Simulation summary

Task: estimate the r2SCAN+U result for K3CoO4 in I-43m.
Answer: theoretical density 2.93 g cm⁻³

Q: What does DFT (r2SCAN) give for Ga₂Ge₂MgO₈ in P2₁/c, no. 14?
A: The theoretical density is 5.08 g cm⁻³ and the E_coh per atom is 4.98 eV per atom.